DFT results

We ran BEEF-vdW on neutral antisite Al on the Ti sublattice in Al₅Ti₂ (P1̄) (28-atom cell) and found that its density of states within about 0.4 eV of the Fermi level is 0.591 states/eV per atom.

We ran MS0 on Ga substituting for V in scheelite-type ScVO4 (I41/a) (1 in 8) and found that its net spin moment of the cell is 2 μB and its largest spin moment on one atom is 0.313 μB.

We ran PET-MAD-S 1.6 (machine-learned potential) on PdTe₂Zr₆ (P6̄2m) (remark: without LO-TO splitting) and found that its top optical phonon is 217 cm⁻¹.

We ran DFT-r2SCAN on a neutral vacant Mg site (7-fold site) in AsCaMg₂Sb (P3m1) (45-atom cell, from the pure elements) and found that its defect formation energy is 2.8 eV.

When C at the N position (next to 1 Ga and 3 In) in AsGaInN (Cm) (1 in 8) is calculated with PET-OMAD-S (machine-learned potential), the substitution energy is 2.0 eV.

We ran DFT-r2SCAN on the ordered Cs₀.₅K₀.₅NaTe(112̄0) surface (P3̄m1) (10.7 Å film) and found that its electron affinity is 1.8 eV.

When the IMgSbSe₂(010) surface (C2/m) (6.1 Å film) is calculated with DFT-HSE06, the surface energy is 0.5 J/m².

We ran DFT-PBEsol on As at the Sn position in HKSn (P1̄) (1 in 12) and found that its substitution energy is 0.3 eV.

When the CNTi₂W₂(100) surface (I4̄m2) (6.3 Å film) is calculated with DFT-r2SCAN, the surface energy is 2.2 J/m².

We ran CAM-B3LYP on a neutral Sb-on-Ga antisite (next to 2 As and 2 Sb) in In2Ga2As3Sb (Pmm2) (32-atom cell) and found that its calculated widest gap near the Fermi level is 2.873 eV, its calculated gap between filled and empty levels is 2.873 eV, its net spin moment of the cell is 0.000 μB and its largest spin moment on one atom is 0.000 μB.

We ran DFT-PBEsol on the Al₅AsNP₃(100) surface (Imm2) (5.6 Å film) and found that its surface energy is 1.0 J/m².

We ran DFT-PBEsol on the (11-20) surface of PdPtGe (P3m1) (6.1 Å film) and found that its work function is 4.9 eV.